Calculations on a neutral O interstitial in Si (C2/m) (54-atom cell) with r2SCAN yield a largest displacement of a host atom of 0.280 angstrom. With r2SCAN, we obtain for neutral boron at an interstitial site in AuNiSb (F-43m) (24-atom cell) a largest displacement of a host atom of 0.727 angstrom. With r2SCAN, we obtain for the neutral vacancy in bcc elemental sodium (32-atom cell) a largest displacement of a host atom of 0.215 angstrom. With r²SCAN+D3(BJ), we obtain for neutral antisite sulfur on the molybdenum sublattice in NbMoS2Se2 (P-6m2) (24-atom cell) (remark: doubtful: the cells may differ in a second way, such as a distortion that only some of them made, so their differences needn't come from the stated change) a largest displacement of a host atom of 0.105 angstrom. With r2SCAN, we obtain for neutral hydrogen at an interstitial site in CdSnSe2 (P-1) (24-atom cell) a largest displacement of a host atom of 0.342 angstrom. With r2SCAN, we obtain for a neutral zirconium interstitial in Zr2AuZn (I4/mmm) (32-atom cell) a largest displacement of a host atom of 3.656 angstrom. With r2SCAN, we obtain for a neutral lithium interstitial in CsLiMnTe2 (I-4m2) (45-atom cell) (remark: not the ground state) a largest displacement of a host atom of 0.543 angstrom. Calculations on a neutral silicon interstitial in CrSi4P4 (P1) (36-atom cell) with PBEsol yield a largest displacement of a host atom of 1.609 angstrom. With r2SCAN, we obtain for neutral copper at an interstitial site in ScIn2S4 (Imma) (28-atom cell) a largest displacement of a host atom of 2.474 angstrom. Calculations on neutral oxygen at an interstitial site in InMnVF6 (P312) (27-atom cell) with r2SCAN yield a largest displacement of a host atom of 2.875 angstrom. With r2SCAN, we obtain for a neutral As interstitial in Sc3AsS2 (Immm) (30-atom cell) a largest displacement of a host atom of 1.004 angstrom. With r2SCAN, we obtain for a neutral H interstitial in CsVF3 (Pm-3m) (30-atom cell) a largest displacement of a host atom of 0.483 angstrom. With r2SCAN, we obtain for neutral oxygen at an interstitial site in Al6P3AsSb2 (Pm) (24-atom cell) a largest displacement of a host atom of 0.422 angstrom. Calculations on a neutral H interstitial in Zr2Ta2WC5 (C2/m) (30-atom cell) with r2SCAN yield a largest displacement of a host atom of 0.156 angstrom. With r2SCAN, we obtain for neutral copper at an interstitial site in MgZn2S3 (I-4m2) (30-atom cell) a largest displacement of a host atom of 0.093 angstrom. With r2SCAN, we obtain for a neutral iron interstitial in α-ferrous molybdate (C2/m) (24-atom cell) (remark: doubtful) a largest displacement of a host atom of 0.462 angstrom.